alpha-alumina, Al-site Y next to Al-site Y, charge +2, spin 1, about C1 symmetry, nucleus: O with 3 Al at 1.89 to 2.01 Å and 1 Y at 2.52 Å, 7.33 Å from the atom with the most spin / DD-PBE0 on HSE06 geometries / isotropic part of the ¹⁷O hyperfine tensor: -27.0 MHz / A_dip(¹⁷O) (A∥ = A_iso + 2A_dip): -51.8 MHz / ¹⁷O quadrupole coupling constant: -11.0 MHz / atomic spin population (Voronoi partitioning): 0.647 electrons
Re(0001) at a terrace loading of 3.8 F/nm², etch step *ReF3 + *F → ReF4(g) (the Re is an adatom, and takes F from the terrace), 1.05 nm² cell / rev-vdW-DF2//r2SCAN+rVV10 (remark: not checked against measurements; a structure isn't fully relaxed; the path was followed in a higher electronic state) / Ea: 0.69 eV
Ge–Si bond cleavage in Ge(OH)₂F-SiH₃ (a cluster model of SiGe) by F⁻ in aqueous solution, 3 further explicit waters, etchant at 1 mol/L, associative path / PBE0-D3(BJ)/SMD//B3LYP-D4 (remark: this method missed its lab check) / first transition-state free energy referenced to the reactants at infinite separation (germanium–fluorine bond formation, 25 °C): 14.3 kJ mol⁻¹
bare Ge(100), with buckled dimers (p(2×2)), surface Ge atom (bonded to 3 Ge, and to N of the adsorbate; 0.5 Å below the adsorbate-free surface's top heavy atom; one of 2 alike) beside intact adsorbed Sn(NMe2)4, coverage 0.78 per nm² / r2SCAN+rVV10 (remark: at best metastable, as a reacted form is lower) / shortest Ge–Ge bond length: 2.47 Å / Ge-Ge bond length (max): 2.54 Å / d(Ge–N_ads): 2.05 Å